Calculations on interstitial B in monoclinic HfO2 [P21/c] (net spin 0 μB at charge -1 and 1 μB at charge -2) with DD-r²SCAN (remark: one charge is never the lowest (negative U)) yield a total mass-weighted distortion ΔQ (-1/-2) of 3.46 amu^½ Å and a largest shift in atomic position between the relaxed -1 and -2 charge states of 0.41 Å.